Calculations on an O atom (bonded to 1 In, 1 Ga and 2 Zn; 3.24 Å from the defect) at an O vacancy (charge 0; the missing O was bonded to 1 In, 2 Ga and 1 Zn; nearest metals In at 1.6 Å, Ga at 1.7 Å, Ga at 2.3 Å, Zn at 2.8 Å and Ga at 3.4 Å) in amorphous InGaZnO_x (In/Ga/Zn molar ratio 2/3/1) with DFT-r2SCAN (remark: not checked against measurements; a learned potential made the glass; with the core hole its sign may differ) yield an initial-state O 1s binding-energy shift (relative to its element's mean in the defect-free film) of -0.22 eV and an initial-state O 1s binding-energy shift (relative to the same atom without the defect) of -0.08 eV.
Calculations on an O atom (bonded to 2 In and 1 Ga; 3.00 Å from the defect) at an O vacancy holding two H (charge +2; as one H on metal and a hydroxyl; the missing O was bonded to 3 In and 1 Ga; nearest metals In at 2.1 Å, In at 2.2 Å, Ga at 2.4 Å, In at 2.4 Å and Ga at 3.7 Å) in amorphous In-Ga-Zn oxide (In:Ga:Zn = 3:2:1) with DFT-r2SCAN (remark: not checked against measurements; a learned potential made the glass; without the cell's charged background, about 0.2 eV higher per unit of positive charge; with the core hole its sign may differ) yield an initial-state O 1s binding-energy shift (relative to its element's mean in the defect-free film) of -0.16 eV and an initial-state O 1s binding-energy shift (relative to the same atom without the defect) of 0.15 eV.
Calculations on an O atom (neighbours Ga at 1.80 Å (which has 4 O), Ga at 1.89 Å (5 O), In at 2.13 Å (6 O); 3.46 Å from the defect) at an O vacancy holding one H (charge +1; as H on metal; the missing O was bonded to 1 In, 2 Ga and 1 Zn; nearest metals Ga at 1.8 Å, Zn at 1.8 Å, In at 2.2 Å, Ga at 2.9 Å and In at 3.7 Å) in amorphous InGaZnO_x (In/Ga/Zn molar ratio 2/1/1) with DFT-r2SCAN (remark: not checked against measurements; a learned potential made the glass; without the cell's charged background, about 0.2 eV higher per unit of positive charge; with the core hole its sign may differ) yield an initial-state O 1s binding-energy shift (relative to its element's mean in the defect-free film) of -0.57 eV and an initial-state O 1s binding-energy shift (relative to the same atom without the defect) of -0.99 eV.
With DFT-r2SCAN, we obtain for an O atom (bonded to 3 In and 1 Zn; 3.30 Å from the defect) at an O vacancy (charge +2; the missing O was bonded to 2 In and 2 Zn; nearest metals In at 2.4 Å, In at 2.5 Å, Zn at 2.5 Å, Zn at 2.9 Å and Zn at 2.9 Å) in amorphous In-Zn oxide (In:Zn = 1:3) (remark: not checked against measurements; a learned potential made the glass; without the cell's charged background, about 0.2 eV higher per unit of positive charge; with the core hole its sign may differ) an initial-state O 1s binding-energy shift (relative to its element's mean in the defect-free film) of 0.10 eV and an initial-state O 1s binding-energy shift (relative to the same atom without the defect) of 0.04 eV.